{"formula": "monoclinic ZrO2", "sg": "C2/m, no. 12", "measured": "ZrO2 (phase not stated): band gap = 5.8 eV", "xc": "HSE06", "theoretical band gap [eV]": 5.7}
{"formula": "trigonal InGaAlN3", "sg": "P3m1, no. 156", "case": "+2% axial strain along [0001] at fixed cross-section", "xc": "HSE06", "theoretical band gap [eV]": 1.8}
{"formula": "NaBrF4", "sg": "I-4", "xc": "HSE12", "theoretical band gap [eV]": 5.8}
{"formula": "Ba2Ni2In", "sg": "R-3m", "case": "at 1 GPa", "xc": "LDA", "theoretical band gap [eV]": 0.0}